Within vdW-DF3-opt1, Cs2ZnSi in #63 (remark: doubtful: it includes the strain energy of another functional's geometry) is found to have a formation energy of -0.09 eV per atom.
PdF4 in I41md was studied in rSCAN (remark: doubtful: it includes the strain energy of another functional's geometry), where its formation energy equals -1.32 eV per atom.
Within GGA-PBEsol, tetragonal CaTiO3 in I4/mcm is found to have a formation energy of -3.24 eV per atom. Measurements on CaTiO3 (Pnma) find a formation enthalpy of -1660.6 kJ/mol (298 K).
Within HSE06, CoCu7 in P21/m (remark: doubtful: it includes the strain energy of another functional's geometry) is found to have a formation energy of 0.05 eV per atom.
Within LDA, MgPb3Sn2Se6 in #156 (remark: doubtful: it includes the strain energy of another functional's geometry) is found to have a formation energy of -0.58 eV per atom.
Within PET-OMAD-S (machine-learned potential), La4YSe5 in I4/mmm is found to have a formation energy of -1.86 eV per atom.
Mg2Al3InTe8 in #6 was studied in r²SCAN, where its formation energy equals -0.66 eV per atom.
Within r2SCAN+D4, Ba4SSe3 in #47 (remark: doubtful: it includes the strain energy of another functional's geometry) is found to have a formation energy of -2.40 eV per atom.
Within GGA-PBEsol, RhNi4Cu15 in #123 is found to have a formation energy of 0.03 eV per atom.
LaBiPbSnO6 in #146 was studied in PBEsol+D3 (remark: doubtful: it includes the strain energy of another functional's geometry), where its formation energy equals -1.91 eV per atom.
Hf2Zr2N3 in C2/m was studied in OFR2 (remark: doubtful: it includes the strain energy of another functional's geometry), where its formation energy equals -1.75 eV per atom.
Within GGA-PBEsol, Zr4FeCu3 in #123 is found to have a formation energy of -0.14 eV per atom.